RPBE//rev-vdW-DF2 gives O2* → 2 O* on CH2CHCH2-precovered Rh(211) (2.8 CH2CHCH2/nm²) (1.07 nm² of surface per periodic cell) (remark: not checked against measurements; the layer rearranges into a higher form than its reference, and a lower one may exist) a reaction energy (each species adsorbed separately) of -1.71 eV.
TASK predicts that O vacancy in the vicinity of the a-SiO2/a-La2O3 interface (distance to interface 2 = 1.5 Å, in a-La2O3, La coordination number 4) (remark: one site in one model; shallow levels aren't counted; a nearby site is lower; a lower state of another sort isn't counted; a lower structure may be missing) has a stable charge with the Fermi level at the VBM of amorphous La2O3 of 2 e and a stable charge with the Fermi level at the CBM of amorphous La2O3 of 0.00 e.
r²SCAN-D4/SMD//B3LYP-D4 gives the reaction of the OH⁻ anion with Hf(OH)F2–OHf(OH)3 (model compound for HfO2) that cleaves the Hf–O linkage in water (3 additional explicit water molecules, 1 M etchant, hydrolysis) (remark: this method missed its lab check; the change with temperature is unreliable; the metal has fewer neighbors than in many solids, so may react far more easily than its film; the metal may hold too few waters; ωB97M-V's barriers on metals are below measured ones; forms with a further bridge, which can be much lower, were left out) a log10 of the Eyring rate per bond in s⁻¹ (80 °C, 1 mol/L of etchant) of 3.9.
ωB97X-D3(BJ) gives the transition state of the gas-phase protolysis NbH3Cp2 + HCOOH → NbH3(HCOO)Cp + CpH (singlet reaction channel) a Nb-C distance (breaking bond) of 2.64 Å, a Nb-C Mayer bond order (breaking bond) of 0.70, a H-O distance (breaking bond) of 1.29 Å, a H-O Mayer bond order (breaking bond) of 0.34, a Nb-O distance (forming bond) of 2.11 Å and a Nb-O Mayer bond order (forming bond) of 0.44.
B2GP-PLYP-D3(BJ)//ωB97X-D3(BJ) predicts that the gas-phase ion-pair formation e⁻ + S(OiPr)2 → S(OiPr)⁻ + OiPr⁺ (rearranged) + e⁻ (remark: not checked against measurements) has a thermochemical threshold energy at 0 K of 6.75 eV.
r²SCAN+rVV10 gives the reaction O-VOCl2* + NH3 → O-VOCl(NH2)* + HCl (co-reactant's ligand exchange; following O-H* + VOCl3 → O-VOCl2* + HCl; the grafted V is bonded to one O of the surface) on OH-terminated α-cristobalite SiO2(101), 4.9 single SiOH/nm² (cell cross-section 1.63 nm² parallel to the surface) a length of the new V-N bond in the product of 1.83 Å and a length of the new H-O bond in the product of 0.97 Å.
optB86b-vdW on r²SCAN geometries gives chromium diffusion via vacancies in cubic Co1 Si2 (Fm-3m, No. 225) (substituting for Co, as a complex with a vacant Co site) (remark: not checked against measurements; an upper bound; activation energies built on it missed their lab check) a migration barrier (in all three dimensions) of 2.38 eV and a top of the highest hop in which the guest moves (above the lowest guest-vacancy pair) of 2.15 eV.
hybrid DFT (HSE06) predicts that silicon at an interstitial site (Si(i)) in MgAl2O4 spinel (Fd-3m, No. 227) (remark: the guest may have taken a host atom's site) has a distance from the Si atom to its nearest neighbour, O (charge +4) of 1.76 Å.
rev-vdW-DF2 gives an ordered monolayer of the alcohol C18H38O (R-OH → RO* + ½ H2, R = octadecyl) on bare Ir(111) surface (surface density 3.93 molecules per nm², 1 in each cell) a number of gauche bonds in the tails of 0 per cell, a mean number of bonds to the surface of 1 per molecule and a bond length from the molecule's O to the surface's Ir of 2.01 Å.
r²SCAN on HSE06 geometries gives Ga on Al's site next to Hf on Al's site in wurtzite AlN (P63mc) (charge 0, spin 1/2, about C1 symmetry, nucleus: N with 4 Al at 1.87 to 1.90 Å, 3.56 Å from the atom with the most spin) a net spin on the atom (in its Voronoi cell) of 0.052 electrons.
DFT (r2SCAN) predicts that an In atom (neighbours O at 2.07, 2.10, 2.34 and 2.52 Å; H at 1.80 Å; nearest metal In at 3.25 Å; 1.8 Å from the defect) at an O vacancy holding two H (charge 0; as two H on metals; the missing O was bonded to 2 In and 1 Zn; nearest metals Zn at 2.0 Å, In at 2.2 Å, In at 2.5 Å, Zn at 2.7 Å and In at 3.5 Å) in indium zinc oxide (amorphous, 5 In per 1 Zn) (remark: such values missed their lab check, which had only other elements; a learned potential made the glass; includes a lasting rearrangement of the glass) has a quadrupole coupling C_Q of ¹¹⁵In of 366 MHz and a field-gradient asymmetry η of 0.42.
r²SCAN on HSE06 geometries gives Ga on Mg's site next to interstitial H in MgO (Fm-3m) (charge -1, spin 1/2, about C3v symmetry, nucleus: Mg with 1 H at 1.84 Å and 6 O at 2.11 to 2.25 Å, 2.88 Å from the atom with the most spin, mean of 3 alike) (remark: this charge is never the stable one; the isotropic part lacks core polarization) an isotropic ²⁵Mg hyperfine coupling a of -1.45 MHz and an axial ²⁵Mg hyperfine coupling b (A∥ = a + 2b) of -0.40 MHz.
PBEsol on HSE06 geometries predicts that a Ga vacancy with added 2 H (charge +2; spin moment 1 μB; 2.3 Å into the amorphous InGaZnO4 from the interface; nearest its centre are O at 1.7 Å, O at 2.0 Å and H at 2.3 Å) in a stack of amorphous InGaZnO4 with an amorphous HfO2 overlayer (remark: atoms' shifts narrowly missed their lab check; one small model of the interface; includes a wider rearrangement of the stack; atoms move off their sites) has an initial-state Hf 4f binding-energy shift caused by the defect (one atom 5.9 Å from the defect's centre) of 0.31 eV.
HISS gives oxygen vacancy in amorphous tin–zinc oxide (Sn:Zn atomic ratio 1:1) (averaged over sites) (remark: a learned potential made the glass; not checked against measurements) a lowest single-hop barrier (charge +2, the vacancy moves) of 0.60 eV.
RPBE on rescaled r²SCAN geometries predicts that O at a vacancy trap on the Ni sublattice of orthorhombic Ni1 Si1 (Pnma, No. 62) (remark: not checked against measurements) has a log10 of the vacancies per host atom needed to trap half of the O (100 °C) of -27.3, a log10 of the vacancies per host atom needed to trap half of the O (400 °C) of -15.1 and a log10 of the vacancies per host atom needed to trap half of the O (800 °C) of -9.4.
DFT (r2SCAN) predicts that O_i near the a-Al2O3/a-SiO2 interface (5.6 Å into the amorphous SiO2 from interface 1, bonded to 1 O + 1 Si at charge +1, bonded to 2 Si at charge -2, Fermi level at the VBM of amorphous Al2O3, against O2 molecules) (remark: one site in one model; not checked against measurements) has a formation energy (charge -2) of 5.24 eV.